Computed values

C6Cl6 (P21/c), -0.5% biaxial strain in the (100) plane by LDA → hole mass (harmonic mean over directions) 3.402 m_e
Sr₂MgSe₃ (#71) by GGA-PBEsol (remark: doubtful) → electron effective mass 0.19 electron masses
NbVPd₆ (#187) by LDA → density of states within about 0.2 eV of the Fermi level 0.804 states/eV per atom, spin polarisation near the Fermi level 16.25 %, largest spin moment on one atom 1.120 μB
Mn₂In₃ (#83), using the Ti₂In₃ cell parameters by PBEsol+SOC → density of states within about 0.2 eV of the Fermi level 0.734 states/eV per atom, largest spin moment on one atom 3.493 μB, largest orbital moment on one atom, in size 0.023 μB
C₁₀H₁₀Au₂Cl₂N₂S₂ (#2) by SCAN+rVV10 (remark: doubtful: it includes the strain energy of another functional's geometry) → formation energy -0.09 eV per atom
CoPtGe₈ (#21) by N12 (remark: doubtful: it includes the strain energy of another functional's geometry) → formation energy -0.19 eV per atom
WCo7 (Fm-3m) by PBEsol+SOC → magnetic moment 0.96 μB per atom
ZnInPTe (#160) by BLYP → formation energy -0.41 eV per atom
W₃TaB₄ (#38), (100) biaxial strain, ε = +1% by r²SCAN → volume 10.7 Å³ per atom
hexagonal diamond (C) by r²SCAN → shear modulus (Hill average) 554.2 GPa, Young's modulus (Hill average) 1179 GPa, elastic constant C11 1244 GPa, elastic constant C12 94.00 GPa, elastic constant C13 7.18 GPa; vs observed: C (diamond, Fd-3m): shear modulus = 536 GPa (treated as isotropic solid), Young's modulus = 1100 GPa (bulk)
Cs₄Se₂TeS₃ (#1), ordered, space group P1, 25% unlike pairs by LMBJ (remark: doubtful: a label or description may not fit the structure that was computed) → calculated band gap 1.73 eV
In₆GaP₇ (#146) by MACE-MPA-0 (machine-learned potential) → bulk modulus 70 GPa